First-principles data

Compound	Space group	Case	Functional	Remark	Result
F1 H2 Mg1 Rb1	P4/mmm, #123	-	LDA	-	static ε_r 7.9
InGa4PAs4	R3m	-	HSE06	-	lattice constant a 4.044 Å; c lattice constant 49.73 Å; density 5.122 g cm⁻³; mean distance to the closest neighbouring atom 2.450 Å; smallest first-neighbour distance of phosphorus 2.372 Å; maximum first-shell bond length around phosphorus 2.445 Å
KSnH	Ama2	-3% biaxial strain in the (001) plane	N12-SX	doubtful: the cells may differ in a second way, such as a distortion that only some of them made, so their differences needn't come from the stated change	theoretical band gap 1.42 eV
TiAg2	Cmcm	-	EAM (force field)	not the ground state	mean atomic volume 17.5 A^3/atom
Ga2 Mn2 Y1	I4/mmm, #139	-	HSE06	not the ground state	mean atomic volume 19.8 A^3/atom
TaV3Sn4	Amm2	-	PBEsol	-	formation energy -0.02 eV per atom
As2 Ga3 In1 Sb2	Amm2, #38	under 6 GPa pressure	r2SCAN	-	maximum first-shell bond length around gallium 2.570 Å; relative volume change -8.308 %
Cd1 Mg1 S3 Te1 Zn2	Cm, #8	-	r2SCAN	-	average high-frequency dielectric constant 5.561; directionally averaged long-wavelength refractive index 2.358